First-principles data

According to r²SCAN+U, triclinic CuNi9O10 (P-1) has a NV (300 K) of 5.8e+20 cm⁻³, an energy separation to the next valence band of the same spin of 0.86 eV and an energy distance to the opposite-spin VBM of 0.80 eV.

According to r2SCAN meta-GGA, orthorhombic Gd2AgSi3 (Imm2) has an average Bader volume of Gd of 18.1 Å^3, an average Bader volume of Ag of 22.9 Å^3 and an average Bader volume of Si of 20.8 Å^3.

According to r²SCAN shifted to the HSE06 gap, monoclinic Rb4As2O7 (C2) has a RI (long-wavelength limit) of 1.62, an ε_inf of 2.62, a refractive index at a wavelength of 589 nm of 1.64, a long-wavelength Δn of 0.023, a birefringence value (Δn) at λ = 589 nm of 0.023 and a Vd of 54.

At the r2SCAN meta-GGA level, Hf2ZrSn (P4/mmm) shows a ρλ product along the least favorable axis of 14.6 ×10⁻¹⁶ Ω m².

According to r2SCAN meta-GGA, orthorhombic Li4Sm3Ge4 (Immm) has an absorption cross section per unit volume of a small sphere in water from 400 to 700 nm of 14 μm²/μm³ and an absorption cross section per unit volume of a small sphere in water from 700 to 1350 nm of 6.1 μm²/μm³.

At the r2SCAN meta-GGA level, Ca2PtAu (Fm-3m) shows an unscreened intraband plasma energy of 5.99 eV, a lowest plasmon energy ħω_pl of 5.69 eV, a plasmonic quality factor −ε1/ε2 at 633 nm of 0.53, a solar absorptance of an opaque sample of 37 %, a luminous transmittance T_lum for a 10 nm thin film of 31 % and a mean interband ε″ (800–2500 nm) of 5.6.

According to r²SCAN+rVV10, monoclinic IrBr2Cl (C2/m) has an electron effective mass at 3° from [101] of 0.89 m_e, an electron mass parallel to the b-axis of 2.3 m_e and an electron effective mass at 2° from [10−1] of 3.5 m_e.

According to r²SCAN+U, trigonal RbLaPuBr6 (P-31c) has a volume of 42.2 A^3/atom.